Crystal & Space group & System & Method & Remark & Result & observed \\
\hline
TaMo2Ni & R-3m & - & PET-OMat-S (machine-learned potential) & - & lowest optical-branch frequency at the BZ center (negative for an imaginary mode) -49.64 cm-1 & - \\
trigonal InSiS$_{3}$ & P-31m & - & DFT-LDA & - & conduction-band effective mass 0.21 m0 & - \\
tetragonal ZnTiGa$_{2}$ & P4/mmm & at the lattice parameters of MgTiGa$_{2}$ & HSE06 hybrid DFT & - & stiffness matrix element C13 38.75 GPa; stiffness matrix element C33 176.5 GPa; stiffness matrix element C44 44.42 GPa; VRH Poisson's ratio 0.216; polycrystalline longitudinal sound velocity 4.824 km/s; transverse acoustic velocity v$_{T}$ in polycrystalline form 2.902 km/s & - \\
tetragonal Ta$_{5}$Ni & P4/mmm & - & MACE-MPA-0 (machine-learned potential) & - & ΔE$_{f}$ -0.1 eV/atom & - \\
tetragonal Y$_{2}$Co$_{5}$P$_{2}$ & P4/mmm & +3% (001) biaxial strain, out-of-plane dimension fixed & DFT (PBEsol) & - & density of electronic states g(E) within roughly 0.2 eV on either side of the Fermi level 0.699 states/eV per atom; electron spin polarization in an energy window around E$_{F}$ -35.75 %; maximum local spin moment 0.504 μB; strain energy E$_{s}$ 24.72 meV per atom; mean in-plane stress (negative in compression) 8.910 GPa & - \\
monoclinic TiVN$_{2}$ & C2/m & -0.75% [001] uniaxial strain & r2SCAN meta-GGA & - & d$_{max}$ from Ti to its first coordination shell 2.128 Å; average transverse strain 0.186 % & - \\
orthorhombic InYS$_{2}$ & Cmme & - & DFT (PBEsol) & - & volume per atom 21 Å³ per atom & - \\
δ-Pd2Al3 & P-3m1 & - & TPSS & - & density of electronic states g(E) within roughly 0.2 eV on either side of the Fermi level 0.237 states/eV per atom & - \\
cubic lanthanum iron oxide & - & - & SCAN & - & total magnetic moment per atom 0.9 μ_B/atom & LaFeO3 (orthorhombic perovskite, Pnma): saturation moment per atom = 0.0088 μB (single crystal, in a saturating field, weak ferromagnetic moment of canted antiferromagnet, bulk) \\
tetragonal TaNbTi$_{4}$Mo$_{2}$ & P-4m2 & - & DFT (PBEsol) & - & ΔE$_{f}$ 0.0 eV/atom & - \\
trigonal CdZnSe$_{2}$ & P3m1 & under biaxial strain of -3.6% in the (0001) plane & PET-OMat-S+D3(BJ) (machine-learned potential) & without LO-TO splitting & highest Γ-point phonon frequency 221 cm-1 & - \\
orthorhombic Mn$_{3}$CP & Cmcm & - & r2SCAN meta-GGA & - & total magnetic moment per atom 1.5 μ_B/atom & - \\